Pb<sub>2</sub>SrCaSe<sub>4</sub> [P2/m]
functional: PET-MAD-S 1.6 (machine-learned potential)
formation energy from the elements: -1.5 eV atom⁻¹

YMn2PbSi [I4mm], on the lattice of YMn2GeSi
functional: r2SCAN meta-GGA
magnetic moment: 0.8 Bohr magnetons per atom